According to r²SCAN, Au15 La2 Sn2 (R-3m, #166) has a mean atoms-in-molecules (AIM) charge on La of 1.80 e, a mean atoms-in-molecules (AIM) charge on Au of -0.30 e and a mean atoms-in-molecules (AIM) charge on Sn of 0.44 e.